Calculated properties

Within r2SCAN+rVV10, a surface O atom (bonded to Si, and to Si of the adsorbate; 0.3 Å below the adsorbate-free surface's top heavy atom) beside the adsorbed product of the step O-Si(OEt)3* + O3 → O-Si(OEt)2(OCHMe-OOOH)* (earlier: Si(OEt)4 binds at O-H and loses OEt as EtOH) on OH-terminated α-cristobalite SiO₂(101) bearing 4.9 single Si–OH groups per square nanometer (areal coverage of 0.61 per square nanometer) (remark: the product may have lower forms) is found to have a d(O–Si) of 1.62 angstrom and a length of the O-Si bond to the adsorbed species of 1.61 angstrom.